{"compound": "low-density a-InGaZnO4 (ρ = 4.75 g/cm³)", "system": "O atom (bonded to 2 In and 1 Zn; 2.85 Å from the defect) at an O vacancy (charge 0; the missing O was bonded to 1 In and 2 Zn; nearest metals In at 2.0 Å, Zn at 2.2 Å, Zn at 2.6 Å, Ga at 3.1 Å and Ga at 3.3 Å)", "method": "HSE06 on r2SCAN geometries", "remark": "such values missed their lab check; a learned potential made the glass; includes a lasting rearrangement of the glass", "quadrupole coupling C_Q of ¹⁷O [MHz]": 5.10}